1. YAl3O6 (yttrium aluminum oxide) (space group Pm, #6): PBE mean distance from the Y site to its 5 nearest neighbours 2.244 Å